DFT results

## the gas-phase reaction Cu(hfac)(vtms) → Cu(vtms) + hfac, hfac: hexafluoroacetylacetonate, vtms: vinyltrimethylsilane, SiC5H12
PBE0-D3(BJ) results
remark: not checked against measurements
ΔrH(298 K): 487.8 kJ/mol
reaction entropy at 298 K and 1 bar: 231 J/(mol K)

## gas-phase reaction Ti(iPr)Cl3 → TiHCl3 + propene
CCSD(T)//PBE0-D3(BJ) results
remark: not checked against measurements
ΔH_rxn at 298 K: 143.9 kJ/mol